{"formula": "Ni₂AsTe", "sg": "P-6m2, #187", "xc": "r2SCAN meta-GGA", "volume [Å³ per atom]": 16.2}
{"formula": "Pd2AuSi4", "sg": "R-3m", "xc": "r2SCAN meta-GGA", "volume [Å³ per atom]": 16.4}
{"formula": "Ti₃Pd₂Cu", "sg": "Cmmm, #65", "xc": "r2SCAN meta-GGA", "volume [Å³ per atom]": 15.0}
{"formula": "WMo₉", "sg": "P4/mmm, #123", "xc": "r2SCAN meta-GGA", "volume [Å³ per atom]": 15.7}
{"formula": "Cs2InAlCl6", "sg": "Fm-3m", "xc": "r²SCAN+rVV10", "volume [Å³ per atom]": 29.9}
{"formula": "NaICl6", "sg": "C2/c", "xc": "r²SCAN+rVV10", "volume [Å³ per atom]": 27.2}
{"formula": "HfAgGa₂", "sg": "P4/mmm, #123", "xc": "r2SCAN meta-GGA", "volume [Å³ per atom]": 17.2}
{"formula": "NiZrTe₂", "sg": "Cmce, #64", "xc": "r²SCAN+rVV10", "volume [Å³ per atom]": 24.7}